Simulation summary

We ran rev-vdW-DF2 on tetragonal In4 Pb1 Sn3 (space group I$\bar{4}$2m, no. 121) (remark: doubtful: it includes the strain energy of another functional's geometry) and found that its energy of mixing from InSn and InPb in the I-4m2 structure is -2.043 meV/atom.